crystal  symmetry  theory  mean density of states in a window of roughly ±0.2 eV centred on EF [states/eV per atom]  spin polarization near EF [%]  maximum atom-resolved spin moment [μB]
orthorhombic VGeO4  Cmmm, #65  revPBE  0.434  97.25  0.994